DFT results

Mg2SiO4 (space group I-42d)
functional: HSE
magnetic moment: 0.00 μB per atom

RbSbB6O12 (space group R-3)
functional: r²SCAN+rVV10
magnetic moment: 0.00 μB per atom

monoclinic barium carbonate
functional: r²SCAN
magnetic moment: 0.00 μB per atom

Rb4MnZr2Cl12 (space group R-3m)
functional: r²SCAN+rVV10
remark: the magnetic order is undecided
magnetic moment: 0.00 μB per atom